[DFT-r2SCAN] YIn2N3 (Pmn2_1): volume = 15.4 Å³ per atom
[DFT-r2SCAN] Sr2Nb2O5 (Ibam): volume = 14.2 Å³ per atom
[DFT-r2SCAN] LaIn3O6 (Cmcm): volume = 13.8 Å³ per atom
[DFT-r2SCAN] AuIn3As2Te2 (P-42m): volume = 31.6 Å³ per atom